When Al2InPSb2(11-20) in P3m1, no. 156 (thickness t = 6.4 Å) is calculated with r2SCAN+SOC, the E_vac − E_CBM is 4.72 eV.

When a 2D sheet of SiAsS in P-1, no. 2 (2-layer) is calculated with HLE17, the E_vac − E_CBM is 4.68 eV.

We ran HSE03 on the (010) surface of Sc2Se3 (scandium sesquiselenide) in P21/m, no. 11 (thickness t = 7.6 Å) and found that its E_vac − E_CBM is 4.12 eV.

When a slab cut parallel to the (11-20) plane of KScSe2 (potassium scandium selenide) (with a thickness of about 14 Å, orientation given in the ordered crystal's own axes) is calculated with DFT (LDA), the E_vac − E_CBM is 3.23 eV.